| compound | symmetry | system | theory | remark | defect formation energy [eV] |
|---|---|---|---|---|---|
| GeSiCSn | P3m1 | neutral Si interstitial, 32-atom cell, from the pure elements | DFT (LDA) | doubtful | 3.97 |